Simulation summary

Formula	Space group	Functional	Energy by which the lowest direct gap exceeds the band gap with the DD-r2SCANH functional [eV]
rhombohedral AlAsO3	#148	DD-r2SCANH with spin-orbit coupling	0.65